DFT results

Compound	System	Method	Remark	Result
the reactant complex of the gas-phase ligand exchange WH2Cp2 + AlH3 → WH3Cp + AlH2Cp	singlet	ωB97M-V//ωB97X-D3(BJ)	not checked against measurements; strong spin-orbit coupling is left out	H_rel (298 K, separated reactants as zero) -97.2 kJ/mol
amorphous phase of In-Ga-Zn-O with 1:1:4 cation stoichiometry	O atom (bonded to 1 In, 1 Ga and 1 Zn; to 1 In, 1 Ga and 2 Zn without the defect; 2.10 Å from the defect) at an O vacancy holding one H (charge -1; as H on metal; the missing O was bonded to 1 In, 1 Ga and 2 Zn; nearest metals Zn at 1.6 Å, In at 1.6 Å, Zn at 2.1 Å, Zn at 2.4 Å and Ga at 2.9 Å)	DFT-r2SCAN	not checked against measurements; a learned potential made the glass; it may ionize in a larger cell; metals trap two of the electrons, and in HSE06 such forms are almost never as stable as charge +1; without the cell's charged background, about 0.2 eV higher per unit of positive charge; with the core hole its sign may differ	initial-state O 1s core-level binding energy shift relative to the O average in the defect-free film -0.40 eV; defect-induced initial-state shift in the O 1s binding energy of the same atom -0.24 eV
gaseous ZnCl2(AsH3)	name: (arsine)dichlorozinc	CCSD(T)//ωB97X-D3(BJ)	not checked against measurements	ionization energy without geometry relaxation 10.51 eV; vertical EA 0.25 eV; AEA 0.86 eV; vertical electron detachment energy of the anion 2.26 eV
wurtzite CoO(0001) with 5.7 bridging OH per nm² (a model of cobalt's native oxide)	MoCl5 adsorbed on a full inhibitor layer of butanethiol (bound by BuSH + OH* → C4H9S* + H2O; 5.7 per nm²), 1.40 nm² cell, gas at 10 Pa	transition-state theory on HSE06-D3(BJ)//r2SCAN+rVV10	not checked against measurements; its electronic state is in doubt; with estimated vibrations	lg θ_eq for molecular adsorption at 400 °C, with no reactions considered -11.2
CCHCCHCHCC* → CHCCHCHCC* + C* on Ru(10-11)	-	harmonic transition-state theory on optB88-vdW//rev-vdW-DF2	the same calculation in rev-vdW-DF2 missed its lab check on barriers	200 °C forward rate constant, log10(k/s⁻¹) 2.8; 300 °C forward rate constant, log10(k/s⁻¹) 4.7; 400 °C forward rate constant, log10(k/s⁻¹) 6.0; log10 of the reverse rate constant in s⁻¹ at 300 °C, per site at unit coverages -1.1
clean (10-10)-oriented AlN surface	surface Al atom (bonded to 3 N, and to O of the adsorbate; 0.1 Å below the adsorbate-free surface's top heavy atom) beside intact adsorbed MeOH, adsorbed at a surface density of 1.08 × 10¹⁴ per cm²	r2SCAN ΔSCF on r2SCAN+rVV10 geometries	its lab check passed, but had no case like this; at best metastable, as a reacted form is lower	Al 2p3/2 chemical shift referenced to the substrate's own Al 2p3/2 line 0.64 eV; initial-state term of ΔE_B(Al 2p3/2) relative to the substrate line 0.38 eV; core-hole screening contribution to the Al 2p3/2 BE shift relative to the substrate signal 0.26 eV
Si_Sc at the Al3Sc(111)/α-quartz SiO2(0001) coincidence interface with O-terminated SiO2	one solute per 0.87 nm² of interface, lattice-matched at 3:4 surface cells with a 30° twist, mismatch strain of 1.7% and 1.7% taken up by SiO2	DFT-PBEsol	not checked against measurements; an idealized interface, with no sites tried inside the SiO2; the partner has distorted; a lower structure may exist; the solute relaxes over 1 Å off that site	minimum segregation energy over all sites, relative to a substitutional site in bulk Al3Sc (negative if bound) -1.50 eV
the reactant complex of the gas-phase reaction MoO2Br2 + SiH3NHSiH3 → MoO(N(SiH3)2)(OH)Br2	singlet; second reactant: a molecular model of an imide bridge; surface modeled: silicon nitride	r2SCAN-D4//ωB97X-D3(BJ)	not checked against measurements	H_rel (298 K, separated reactants as zero) -29.0 kJ/mol
bimolecular gas-phase abstraction step SiH3 + TiF4 → SiH3F + TiF3	-	PBE0-D3(BJ)//ωB97X-D3(BJ)	the same calculation in ωB97M-V missed its lab check on activation energies	activation enthalpy at 298 K relative to the separated reactants on the doublet surface 21.1 kJ/mol
N substituting for O at a (011)-oriented head-to-tail 90° domain wall in ferroelectric orthorhombic Hf0.5Zr0.5O2 (Pca21)	a twin that exchanges b and c, by the operation (a,c,b), cations ordered in planes that alternate along a, charge -1, defect at (0.25, 0.75, 0.75) of the non-polar parent's cell, 3-fold O site, one defect per 75 Å² of wall, wall moving with oxygen staying in its cation tetrahedron	r2SCAN on r2SCAN+rVV10 geometries	not checked against measurements	total barrier to moving the same area of domain wall with no defect present 0.054 eV
amorphous phase of In-Ga-Zn-O with 1:3:2 cation stoichiometry	O vacancy (charge +1; the missing O was bonded to 2 Ga and 2 Zn; nearest metals Zn at 1.4 Å, Ga at 1.8 Å, Zn at 2.3 Å, Ga at 2.3 Å and Ga at 3.4 Å)	HSE06 on r2SCAN geometries	not checked against measurements; a learned potential made the glass; this form is never the stable one in HSE06	In, Ga and H hyperfine-induced ESR width (SD of the full spectrum about its centre) 94.2 mT; rms EPR linewidth ΔB_rms (whole pattern, In, Ga and H hyperfine structure, top-contributing nucleus left out) 4.6 mT; effective fraction of the ~170-atom cell over which the spin is delocalised (participation ratio) 0.035
the gas-phase dissociation SnMe2(NMe2) → SnMe2 + NMe2	-	B2GP-PLYP-D3(BJ)//ωB97X-D3(BJ)	not checked against measurements	bond dissociation energy at 0 K 1.58 eV
contact between two (110) faces of MoSi2 in the C11b structure separated by 11.3 fluorine atoms per square nanometre	stacking from bottom to top, close-packed rows parallel	DFT-PBEsol	the same calculation in r2SCAN missed its lab check; an idealized interface; the parted faces rebuild	smallest work of separation among the possible fracture planes 0.28 J m⁻²
gaseous CH3C(CH3)2CH3	-	PBE0-D3(BJ)	-	dipole moment (magnitude) 0.00 D; HOMO level -8.99 eV; calculated HOMO-LUMO gap (E_LUMO − E_HOMO) 8.80 eV; zero-point energy 418.2 kJ/mol; absolute entropy at 298 K and standard pressure 305 J/(mol K)
clean copper (111) surface	reaction CoCp2 → Co(C5H5)* + C5H5* (CoCp2 = bis(cyclopentadienyl)cobalt) at a full inhibitor layer of aniline (bound by aniline → C6H6N* + ½ H2; 5.4 per nm²), less one molecule per cell,, A = 1.48 nm², P = 10 Pa	transition-state theory on rev-vdW-DF2//r2SCAN+rVV10	not checked against measurements; a surface atom is drawn up, over an unknown barrier; from a constrained structure, not a true saddle; the final products' energy is unknown; with estimated vibrations	log10 of net reaction events per site per second at 150 °C, disregarding competing reactions -41.1; log10 of net reaction events per site per second at 250 °C, disregarding competing reactions -33.2; log10 of net reaction events per site per second at 350 °C, disregarding competing reactions -27.8
amorphous InGaZnO4 of low density (5.24 g/cm³)	O atom (bonded to 1 In, 1 Ga and 1 Zn at 1.83 to 2.05 Å), defect-free, quenched sample 3	LAK on r2SCAN geometries	such values missed their lab check; a learned potential made the glass	¹⁷O NMR quadrupolar coupling parameter C_Q 4.45 MHz